According to HISS, interstitially incorporated O close to where an amorphous Al₂O₃ film meets bixbyite-phase In₂O₃(001) (z = 0.4 Å into a-Al₂O₃ (z = 0 at interface 2), bonding neighbors: q = +2, 2 Al + 1 In, and q = -2, 4 Al) (remark: one site in one model; shallow levels aren't counted; the defect moves or rebonds away from this site; its depth differs with its charge; a lower state of another sort isn't counted) has a stable defect charge at E_F = 0, with E_F measured from the VBM of bixbyite In₂O₃ of 2 e and a most stable charge state for E_F at the bixbyite In₂O₃ CBM of -2 e.